Computed values

At the r²SCAN level, a neutral vacancy on the strontium sublattice (V<sub>Sr</sub>) in ZnSr<sub>2</sub>BaF<sub>8</sub> (space group P2/m) (36-atom cell, from the pure elements) shows a defect formation energy of 13.08 eV.
At the PBEsol level, a neutral vacancy on the palladium sublattice (V<sub>Pd</sub>) in Au<sub>4</sub>Pd<sub>2</sub>Sr (space group I4/mmm) (28-atom cell, from the pure elements) shows a defect formation energy of 1.46 eV.
According to PET-MAD-S 1.6 (machine-learned potential), a neutral Zn vacancy (site 4 of 5) in Hg3Zn5SSe7 (space group Pm) (32-atom cell, from the pure elements) has a defect formation energy of 3.13 eV.
According to PBEsol, a neutral H interstitial in MnIn2SnO6 (space group R3) (40-atom cell, from the pure elements) has a defect formation energy of 0.70 eV.
According to r²SCAN+D3(BJ)-ATM, a neutral vacancy on the scandium sublattice (V<sub>Sc</sub>) (site 2 of 2) in ScYO<sub>3</sub> (space group R3) (30-atom cell, from the pure elements) has a defect formation energy of 13.59 eV.
At the PBEsol level, a neutral P vacancy in RbTaP2O8 (space group C2/m) (36-atom cell, from the pure elements) (remark: doubtful) shows a defect formation energy of 11.81 eV.
At the PET-OMAD-S (machine-learned potential) level, a neutral Se-on-Ag antisite (site 2 of 3) in Ag5SnSe6 (space group C2/m) (36-atom cell, from the pure elements) shows a defect formation energy of 0.25 eV.
According to r²SCAN+D3(BJ), neutral fluorine in an interstitial position (F<sub>i</sub>) in orthorhombic perovskite NbKO<sub>3</sub> (30-atom cell, from the pure elements) has a defect formation energy of 0.53 eV.